Crystal & Space group & Theory & Formation energy [eV/atom] \\
\hline
trigonal InGa₆Al₅O₁₈ & P3, #143 & r²SCAN & -2.5 \\